Formula, Symmetry, Case, Functional, Surface energy [J/m²]
Ni3SnN (nickel tin nitride), Pm-3m, "(110) face, spin polarization neglected", r2SCAN, 0.86
YGeS (001) surface, P4/nmm, -, r²SCAN+rVV10, 0.68
Nb5Ge3C, P63/mcm, (0001) surface, r²SCAN+rVV10, 2.45
Ti2GeSi3, C2, (13-1) surface, r2SCAN, 1.67
Re3B4 (rhenium boride), P6_3/mmc, (0001) face, PBEsol, 3.69
intermetallic Mn3SnBi (0001) surface, R-3m, -, r2SCAN, 0.43
TiTa5C2N (201) surface, Cm, -, r2SCAN, 2.52
MgBeC (magnesium beryllium carbide), P4/nmm, (001) face, r2SCAN, 0.98